Calculated properties

r2SCAN+U gives orthorhombic O24 V1 Zr11 in Pmm2, no. 25 a formation energy of -3.69 eV/atom. DFT-r2SCAN predicts that tetragonal F2 O5 Ra3 Sc2 in I4/mmm, no. 139 has a formation energy of -3.56 eV/atom. DFT-r2SCAN gives tetragonal Ag1 Ca2 Pt3 Sn4 in P-4m2, no. 115 a formation energy of -0.68 eV/atom. DFT-r2SCAN gives orthorhombic Fe3 Ge4 Sc2 in Fmmm, no. 69 a formation energy of -0.34 eV/atom. DFT-r2SCAN predicts that orthorhombic Cu2 In1 Pt5 in Pbam, no. 55 has a formation energy of -0.26 eV/atom. DFT-r2SCAN predicts that Y3Nb2Al9 in Immm has a formation energy of -0.42 eV/atom. DFT-r2SCAN gives orthorhombic Eu1 O4 Re1 in Cmcm, no. 63 a formation energy of -2.43 eV/atom. DFT-r2SCAN gives Ca3LaZn8 in R3m a formation energy of -0.29 eV/atom. r2SCAN+rVV10 predicts that triclinic C17H17N3OS in P-1, no. 2 has a formation energy of -0.04 eV/atom. DFT-r2SCAN predicts that monoclinic Ga1 Sc1 Si1 in C2/m, no. 12 has a formation energy of -0.57 eV/atom. DFT-r2SCAN gives PmSmO2Cl2 in P4mm a formation energy of -3.42 eV/atom. DFT-r2SCAN predicts that Mg3Zr in Pm-3m has a formation energy of 0.03 eV/atom.